* Al8N2As4SbP (space group Fmm2): TPSS (remark: doubtful: it includes the strain energy of another functional's geometry) mixing energy relative to Al₄NAs₂Sb and Al₄NAs₂P in the Pmm2 structure 5.982 meV per atom